First-principles data

compound & symmetry & case & functional & result \\
\hline
KBiS2 & R-3m & (11-20) surface, 8.2 Å film & PBEsol & E$_{vac}$ − E$_{CBM}$ 2.45 eV \\
Ga1 In1 Se2 & R3m & two-dimensional crystal, 2 layers & LDA & calculated band gap 0.89 eV \\
(11$\bar{2}$0)-oriented Lu1 O3 Y1 surface & P6$_3$/mmc & 5.5 Å film & PBEsol & calculated band gap 2.29 eV \\
MoO2 & Fd-3m & (001) surface, 8.1 Å film & SevenNet-l3i5 (machine-learned potential) & surface energy 0.77 J m-2 \\